Calculated properties

HSE (33% exact exchange) defect energies in mass action run on 10^20.11 cm⁻³ Na-doped SnS from growth at 500 °C and anion share 1 finished: log₁₀(p/cm⁻³) = 20.11, log10 of the compensating charge concentration in cm⁻³ = 17.14, solid solubility as log10(atoms/cm³) = 19.77, supersaturation expressed as a chemical potential difference = 0.125 eV
VASP (PBEsol with hybrid band edges) run on 10^17.75 cm⁻³ P-doped ZnTe from growth at 1000 °C and anion share 0.5 finished: log₁₀(p/cm⁻³) = 17.71, log10 of the compensating charge concentration in cm⁻³ = 14.61, supersaturation expressed as a chemical potential difference = -0.686 eV
Our DFT code (PBE) run on Pd3Sn/Ir(111) slab strained by +1.5% and held at 110 °C finished: lowest energy of exchange with the subsurface layer = 0.94 eV, frequency of the M–CO stretching mode for atop-bound CO = 420 cm⁻¹, C-O bond stretching frequency of CO in the on-top position = 2054 cm⁻¹
r2SCAN run on SiO2: α-quartz with 1 N and 1 O added, structure 6d161e finished: ΔE vs. initial structure = -0.85 eV
HSE06 run on Ba2PdF6 (Cmce) finished: theoretical Eg^dir = 4.03 eV
r2SCAN run on Sm6Cu16Al7 (Cm), point defect H_i (remark: 4f moments left out) finished: binding energy of a single interstitial H atom = 1.24 eV, V(host + one H atom) − V(host) = -2.4 Å³, change in total magnetization of the cell upon insertion of one H atom = 0.00 μB
r2SCAN+rVV10 run on Hg (Fm-3m) finished: ρ = 13.50 g cm⁻³, atomization energy per atom = 0.73 eV per atom, density of states at the Fermi level = 0.338 per eV per atom [experiment: Hg (solid, R-3m): density 14.193 g/cm³ (234.35 K), cohesive energy 0.694 eV per atom (sublimation energy)]
r2SCAN+rVV10 run on (1 1 0)-oriented MgH2F4 surface (Pnnm) finished: ionisation energy = 10.3 eV
Our DFT code (PBEsol) run on GaAs: GaAs with 1 Te added and 3 As removed, in charge state −1, structure 3aa293 finished: ΔE vs. initial structure = -0.51 eV
r2SCAN run on (10-10)-oriented MgZn2-type YRe2 surface finished: work function φ = 3.1 eV
r2SCAN run on RbIr2Ge2 (I4/mmm) finished: E_form = -0.3 eV per atom
r2SCAN+U, at the ground state's structure run on SrAl2Se4 (Cccm) finished: estimated depth of the Eu²⁺ 5d level below the conduction band minimum = 0.92 eV